When the (110) facet of V2Ti3N4 (C2/m) (11.1 Å thick film) is calculated with HSE06 hybrid DFT, the work function is 3.83 eV.
When the (110) surface of ReGaSi (P4/nmm) (4.5 Å film) is calculated with vdW-DF-C09, the work function is 4.45 eV.
When the (100) facet of Ru2Cr (C2/m) (13.9 Å thick film) is calculated with HSEsol, the work function is 4.47 eV.
When the (10-10) facet of Al2Ir (P-62m) (6.1 Å thick film) is calculated with r²SCAN+SOC, the work function is 4.67 eV.
We ran PBEsol+D3(BJ) on the (110) facet of ULaAs2 (P4/mmm) (11.8 Å thick film) and found that its work function is 3.42 eV.
When the (100) facet of Pd2PuSi2 (I4/mmm) (8.1 Å thick film) is calculated with PBEsol+SOC (remark: not the ground state), the work function is 4.10 eV.
When the (101) facet of Pd4RhY5 (P4/mmm) (6.8 Å thick film) is calculated with r2SCAN meta-GGA, the work function is 3.58 eV.
When the (001) surface of WRh4Pt4 (I4/mmm) (5.8 Å film) is calculated with DFT (PBEsol), the work function is 5.26 eV.
We ran HSE06 hybrid DFT on the (110) facet of Pd4RhTi5 (P4/mmm) (8.0 Å thick film) and found that its work function is 4.06 eV.
We ran DFT (PBEsol) on the (100) facet of Zr2Sc6O (C2/m) (5.8 Å thick film) and found that its work function is 3.39 eV.
When the (100) facet of NiZrSi (I4/mmm) (11.1 Å thick film) is calculated with r2SCAN meta-GGA, the work function is 3.98 eV.
When the (010) surface of La8CuSn2 (P-1) (12.9 Å film) is calculated with DFT (PBEsol), the work function is 3.22 eV.
We ran mBEEF on the (001) surface of YZn2Ge2 (Cmcm) (7.9 Å film) and found that its work function is 4.03 eV.
When the (101) facet of Ti6CBi2 (I4/mmm) (19.4 Å thick film) is calculated with HSE06 hybrid DFT, the work function is 3.98 eV.
When the (100) facet of Pd2Mo (Cmcm) (4.1 Å thick film) is calculated with DFT-LDA, the work function is 5.42 eV.
We ran HSEsol on the (110) facet of Au2CaBa (Fm-3m) (10.7 Å thick film) and found that its work function is 2.27 eV.
We ran r2SCAN meta-GGA on the (110) facet of CdBa2 (I4/mmm) (8.9 Å thick film) and found that its work function is 2.50 eV.
When the (110) facet of Al4Ni5Sc (P4/mmm) (4.1 Å thick film) is calculated with HSE06 hybrid DFT, the work function is 4.35 eV.
We ran HSE06 hybrid DFT on the (10-10) facet of Al2Cu3Pd4 (P-3m1) (10.9 Å thick film) and found that its work function is 4.46 eV.
When the (101) facet of GaTi5Sb2 (I4/mcm) (9.2 Å thick film) is calculated with DFT (PBEsol), the work function is 3.88 eV.
We ran r2SCAN meta-GGA on the (110) surface of TiAuZn2 (F-43m) (6.6 Å film) and found that its work function is 4.46 eV.
When the (11-20) facet of AlAuNb (P-6m2) (10.9 Å thick film) is calculated with HSE06 hybrid DFT (remark: doubtful: the smearing may have much effect on the result), the work function is 4.67 eV.
We ran HSE06 hybrid DFT on the (110) facet of ZrYN2 (P4/mmm) (7.0 Å thick film) and found that its work function is 1.70 eV.
We ran r2SCAN meta-GGA on the (11-20) facet of Pd7Pt2 (P-31m) (4.8 Å thick film) and found that its work function is 5.34 eV.
When the (110) facet of Ni4Ti (I4/m) (11.9 Å thick film) is calculated with HSE06 hybrid DFT, the work function is 4.13 eV.
When the (010) facet of VWO4 (Pmn2_1) (9.4 Å thick film) is calculated with r²SCAN+rVV10, the work function is 5.67 eV.
We ran HSE06 hybrid DFT on the (10-10) facet of Al2Pd3Hf (P-3m1) (3.8 Å thick film) and found that its work function is 3.63 eV.
When the (11-20) facet of NbZrCGe (P-3m1) (6.5 Å thick film) is calculated with r²SCAN+rVV10, the work function is 3.74 eV.
We ran vdW-DF-cx on a film with its surfaces parallel to the (010) planes of Zn5Co2La (with a thickness of about 7 Å, orientation given in the ordered crystal's own axes) and found that its work function is 4.15 eV.
When the (010) surface of PdIn2 (Fddd) (9.8 Å film) is calculated with r2SCAN meta-GGA, the work function is 4.13 eV.
We ran r2SCAN meta-GGA on the (100) facet of InPt3 (I4/mmm) (8.1 Å thick film) and found that its work function is 5.06 eV.
We ran HISS on the (100) facet of CuIr8 (I4/mmm) (4.0 Å thick film) and found that its work function is 4.38 eV.